formula	system	functional	remark	vacuum level with the adsorbate relative to that of the adsorbate-free surface [eV]
hydroxylated (-111) face of monoclinic-phase HfO2 bearing 2.3 terminal and 2.3 bridging OH groups per square nanometer	adsorbed product of the step O-Zr(C5H5)(NMe2)2* + H2O → O-Zr(C5H5)(NMe2)(OH)* + HNMe2 (earlier: ZrCp(NMe2)3 binds at O-H and loses NMe2 as HNMe2), areal coverage of 0.76 per square nanometer	r2SCAN on r2SCAN+rVV10 geometries	the product may have lower forms	-0.57